Calculated properties

crystal	space group	functional	compression modulus [GPa]
cadmium titanium oxide (CdTi2O5)	Cmcm, #63	r2SCAN meta-GGA	173